Calculated properties

TPSS run on cubic MgInCl₃ in Pm-3m finished: atomic volume = 24.7 Å³ per atom
revTPSS run on tetragonal MnZnCo₂Se₄ in P-42m (remark: doubtful: it includes the strain energy of another functional's geometry) finished: excess enthalpy over a mechanical mixture of P-43m MnCo₃Se₄ and P-43m MnZn₃Se₄ = 45.20 meV per atom
r²SCAN run on rhombohedral LaNiSi₂ in R-3m, in the unit cell of SrNiSi₂ finished: avg. NN distance r_NN = 2.552 Å, mean distance d_avg of the 20 nearest atoms from the La site = 3.563 Å
PET-MAD-S 1.6 (machine-learned potential) run on tetragonal ZnY₂ in P4/mmm finished: bulk modulus B_0 = 50 GPa